DFT results

DD-r2SCAN gives a complex of a vacant carbon site and vanadium on the silicon site in 4H-carborundum [P6_3mc, No. 186] (h site of C, k site of Si, net magnetization 0 μB in the -1 charge state and 1 μB in the -2 charge state, -1 charge state in a metastable structure) (remark: may be a broken-symmetry spin state; such values missed their lab check) a spectral width of the emission at T = 0 K (e⁻ capture, initial q = -1) of 0.38 eV and a 0 K emission peak width (FWHM) for capture of a VBM hole by the -2 charge state of 0.38 eV.